DFT results

crystal; space group; system; functional; result
In2TeSe4; I4/m; -; r²SCAN+rVV10; "E_above_hull 0.0 meV per atom; E_coh per atom 3.15 eV/atom; mass density 5.61 g/cm3; E_form (SOC) -0.488 eV/atom"
sodium orthotitanate; P-1; n-type carriers; r²SCAN+SOC; "largest ratio of power factor to scattering time at room temperature 3.3 ×10¹⁰ W/(m K² s); largest ratio of power factor to scattering time at 600 K 9.3 ×10¹⁰ W/(m K² s); largest ratio of power factor to scattering time at 900 K 17 ×10¹⁰ W/(m K² s)"